Calculated properties

Zn0.867Mg0.133O (P6_3mc, no. 186), statistically disordered mixed crystal by r²SCAN => mixing energy -1.9 meV/atom, interaction parameter -0.032 eV per shared site, density 5.34 g/cm³, volume above Vegard's law 0.0 %
Cu0.25Ag0.75GaSe2 (I-42d, no. 122), statistically disordered mixed crystal by r²SCAN => mixing energy 7.1 meV/atom, interaction parameter 0.152 eV per shared site, density 5.59 g/cm³, volume above Vegard's law -0.1 %
Ti2Al0.75Ga0.25C (P63/mmc), random alloy by r²SCAN => mixing energy 2.3 meV/atom, interaction parameter 0.049 eV per shared site, density 4.38 g/cm³, volume above Vegard's law 0.0 %
Bi2Te1.467Se1.533 (R-3m, no. 166), statistically disordered mixed crystal by r²SCAN+rVV10 => mixing energy 13.9 meV/atom, interaction parameter 0.093 eV per shared site, density 7.51 g/cm³, volume above Vegard's law 0.6 %
ZnGe0.75Si0.25As2 (I-42d, no. 122), statistically disordered mixed crystal by r²SCAN => mixing energy 0.8 meV/atom, interaction parameter 0.016 eV per shared site, density 5.16 g/cm³, volume above Vegard's law 0.0 %
Sc0.75Zr0.25Ni2Sn (Fm-3m, no. 225), statistically disordered mixed crystal by r²SCAN => mixing energy 1.3 meV/atom, interaction parameter 0.028 eV per shared site, density 8.05 g/cm³, volume above Vegard's law 0.2 %
Sn0.25Pt0.75O2 (P4_2/mnm, no. 136), statistically disordered mixed crystal by r²SCAN (remark: The cell didn't keep the structure that is given, since the atoms of one kind of site moved 0.23 Å together, so its values are those of a distorted form) => mixing energy -13.0 meV/atom, interaction parameter -0.208 eV per shared site, net spin moment 0.00 μB/atom, density 10.39 g/cm³, volume above Vegard's law -1.0 %
SnSe0.625Te0.375 (Pnma, no. 62), statistically disordered mixed crystal by r²SCAN+rVV10 => mixing energy 11.3 meV/atom, interaction parameter 0.097 eV per shared site, density 6.13 g/cm³, volume above Vegard's law 0.8 %